Calculated properties

tetragonal AuAlS2 (101) (space group P42/m), 8.3 Å film | mTASK | electron affinity (EA): 2.8 eV
monoclinic Ca2RhGeSn (space group C2/m) | GGA-PBEsol | DOS within ~0.2 eV of E_F: 0.440 states/eV per atom | polycrystalline shear modulus in the Voigt-Reuss-Hill approximation: 36.90 GPa | Young's modulus E in the Hill approximation: 92.41 GPa | isotropic Poisson ratio (VRH): 0.252 | aggregate compressional wave velocity V_P: 4.522 km s⁻¹ | transverse elastic wave velocity in the polycrystal: 2.603 km s⁻¹
orthorhombic ordered ZnGa1.5Al1.5 (010) (space group Immm), 9.9 Å film | HSE (remark: doubtful: it includes the strain energy of another functional's geometry) | surface energy: 0.7 J m-2
hexagonal MgLa3AlS7 (space group P63), substitutional phosphorus on the sulfur site (site 3 of 3), 1 in 14 | optB88-vdW | theoretical largest energy gap near the Fermi level: 1.371 eV | theoretical electronic gap between occupied and empty levels: 0.281 eV
MoCoNi2 (space group I4/mmm) | HSE | theoretical VBM–CBM gap: 0.0 eV
CsKNa2Te2 (space group C2/m), Pb substituting for Na, 1 in 8 | DD-r²SCANH (remark: doubtful) | theoretical largest energy gap near the Fermi level: 2.156 eV
rhombohedral Sc2GaAlO6 (space group R-3) | GGA-PBEsol | formation energy: -3.0 eV per atom
ZrAu (space group P4/nmm), In substituting for Au, 1 in 16 | AM05 | DOS within ~0.4 eV of E_F: 0.545 states/eV per atom
tetragonal Li2HgSiSe4 (space group I-42m), neutral missing lithium atom, 32-atom cell, from the pure elements | r²SCAN+rVV10 | ΔE_f: 3.3 eV
tetragonal FeCoPtNi (100) (space group I-4m2), 5.5 Å film | MS-B86bl (remark: doubtful: it includes the strain energy of another functional's geometry) | surface energy: 2.4 J m-2
RuPtNi3Al5 (space group P4mm), Zn substituting for Al (site 2 of 5), 1 in 20 | GGA-PBEsol | DOS within ~0.4 eV of E_F: 0.427 states/eV per atom
cubic In6AlGaPtO8 (space group F-43m) | GGA-PBEsol | transverse elastic wave velocity in the polycrystal: 2.761 km s⁻¹ | Debye temperature (elastic): 376.4 K
FeAl6 (space group Cmcm), Si substituting for Al (site 1 of 3), 1 in 24 | r²SCAN-L | DOS within ~0.4 eV of E_F: 0.329 states/eV per atom
monoclinic Cd7HgSe7Te (space group Cm), neutral hydrogen interstitial defect, 32-atom cell, from the pure elements | r²SCAN+rVV10 (remark: doubtful: it includes the strain energy of another functional's geometry) | ΔE_f: 1.4 eV
monoclinic CuCdGaS3 (010) (space group Cm), 5.7 Å film | HSE | average nearest-neighbour interatomic distance: 2.281 angstrom | film thickness measured between the outermost atomic centers: 4.298 angstrom | minimum distance between any two atoms: 2.178 angstrom
tetragonal TiNbMoAl (110) (space group P4mm), 4.6 Å film | r²SCAN | surface energy: 2.2 J m-2
Sc2Zr3N4 (space group P-3m1), Ti substituting for Sc, 1 in 8 | GGA-PBEsol (remark: doubtful) | total magnetic moment per cell: 1.444 μ_B
tetragonal ZrTiZnGa (space group I-4m2) | GGA-PBEsol | theoretical VBM–CBM gap: 0.0 eV
monoclinic Au6Ag2Zn3 (space group C2/m) | HSE | DOS within ~0.4 eV of E_F: 0.217 states/eV per atom
tetragonal U2Co2In (space group P4/mbm), substitutional yttrium on the uranium site, 1 in 12 | PET-MAD-S 1.6 (machine-learned potential) | ΔE_sub: -1.7 eV
orthorhombic ZnCd4S3Se2 (space group Immm) | MACE-MPA-0 (machine-learned potential) | maximum zone-centre phonon frequency ω_max of the modelled cell: 234.5 cm-1
V4Mo, (0001) film, about 9 Å thick ({111} on the underlying cubic axes) | DFT-LDA | DOS within ~0.2 eV of E_F: 1.515 states/eV per atom
monoclinic CdZn5SSe5 (space group Cm) | HSE | theoretical largest energy gap near the Fermi level: 2.234 eV | theoretical electronic gap between occupied and empty levels: 2.234 eV
monoclinic ordered NaCl0.8Br0.2 (110) (space group C2/m), 15.1 Å film | HSE | IP: 7.3 eV